Calculated properties

According to GGA-PBE, rock-salt YN (001) (9.7-Å-thick slab) (remark: doubtful: it includes the strain energy of another functional's geometry) has a surface formation energy of 0.95 J m⁻².
According to MS2, zinc-blende CdSe (110) (6.6-Å-thick slab) (remark: doubtful: it includes the strain energy of another functional's geometry) has a surface formation energy of 0.36 J m⁻².
According to r2SCAN meta-GGA, monoclinic InGaO<sub>3</sub> (100) (6.4-Å-thick slab) has a surface formation energy of 0.56 J m⁻².
At the r2SCAN meta-GGA level, the (110) surface of CoCuAl (F-43m) (5.9 Å film) (remark: doubtful: it includes the strain energy of another functional's geometry) shows a surface formation energy of 1.15 J m⁻².
At the GGA-PBEsol level, the (001) surface of RuSe2 (Pa-3) (5.9 Å film) shows a surface formation energy of 1.15 J m⁻².
At the BLYP level, TaS (11-20) (#187) (9.8-Å-thick slab) (remark: doubtful: it includes the strain energy of another functional's geometry) shows a surface formation energy of 0.65 J m⁻².
According to GGA-PBEsol, the (010) surface of Ba2Si3Ge (Imm2) (7.1 Å film) has a surface formation energy of 0.82 J m⁻².
At the MACE-MPA-0 (machine-learned potential) level, CoNiSi<sub>2</sub> (110) (#26) (8.2-Å-thick slab) shows a surface formation energy of 1.72 J m⁻².
According to r2SCAN meta-GGA, MgZnO<sub>2</sub> (11-20) (#156) (6.5-Å-thick slab) has a surface formation energy of 1.34 J m⁻².
At the MACE-MPA-0+D3(BJ) (machine-learned potential) level, Ga<sub>2</sub>Al<sub>2</sub>GeO<sub>8</sub> (001) (#12) (7.6-Å-thick slab) shows a surface formation energy of 1.35 J m⁻².
According to r2SCAN meta-GGA, FeCoNi (11-20) (#156) (4.9-Å-thick slab) (remark: doubtful: it includes the strain energy of another functional's geometry) has a surface formation energy of 2.39 J m⁻².
According to GGA-PBE, CoS<sub>2</sub> (001) (#205) (10.8-Å-thick slab) (remark: doubtful: it includes the strain energy of another functional's geometry) has a surface formation energy of 0.24 J m⁻².
According to PBE+rVV10L, beta-MoGe<sub>2</sub> (001) (12.3-Å-thick slab) (remark: doubtful: it includes the strain energy of another functional's geometry) has a surface formation energy of 1.70 J m⁻².
At the SevenNet-0 (machine-learned potential) level, Zr<sub>2</sub>CO (10-10) (#166) (5.7-Å-thick slab) shows a surface formation energy of 2.10 J m⁻².
At the GGA-PBE level, CrVO<sub>4</sub>-III (110) (13.8-Å-thick slab) (remark: doubtful: it includes the strain energy of another functional's geometry) shows a surface formation energy of 1.43 J m⁻².
According to LAK, the (010) surface of InGaAl2Sb4 (Cm) (11.0 Å film) (remark: doubtful: it includes the strain energy of another functional's geometry) has a surface formation energy of 0.56 J m⁻².
According to rev-vdW-DF2, the (111) surface of NiSi2 (Fm-3m) (6.2 Å film) (remark: doubtful: it includes the strain energy of another functional's geometry) has a surface formation energy of 1.28 J m⁻².
At the PET-OMat-S (machine-learned potential) level, the (010) surface of CaSn (Cmcm) (11.3 Å film) shows a surface formation energy of 0.38 J m⁻².
At the GGA-PBE level, the (001) surface of MgO (Fm-3m) (8.3 Å film) (remark: doubtful: it includes the strain energy of another functional's geometry) shows a surface formation energy of 0.76 J m⁻². When it is measured, the surface energy is 1.2 J/m² (rock-salt, (001) face).
According to GGA-PBEsol, alpha-LiAlO<sub>2</sub> (11-20) (8.5-Å-thick slab) (remark: doubtful: it includes the strain energy of another functional's geometry) has a surface formation energy of 2.15 J m⁻².
According to r2SCAN meta-GGA, orthorhombic Cu<sub>2</sub>GeSe<sub>3</sub> (100) (6.0-Å-thick slab) has a surface formation energy of 0.38 J m⁻².
According to MACE-MPA-0 (machine-learned potential), the (010) surface of Zn2HfSnO6 (P21/c) (10.7 Å film) has a surface formation energy of 1.01 J m⁻².
At the GGA-PBE level, VFeSb (110) (#216) (4.1-Å-thick slab) (remark: doubtful) shows a surface formation energy of 1.70 J m⁻².
According to MACE-MPA-0 (machine-learned potential), WIrO<sub>4</sub> (010) (#65) (9.9-Å-thick slab) has a surface formation energy of 0.83 J m⁻².